rhombohedral lithium niobate (LiNbO₃) in No. 161 (isostructural with LiNbO₃, stretched biaxially to equal strains in the (11-20) plane, thickness free to change) was studied in DFT (r2SCAN) (remark: past the first instability in r2SCAN), where its interatomic distance of the most elongated Li-O neighbor pair at 16% applied biaxial strain equals 3.449 Å.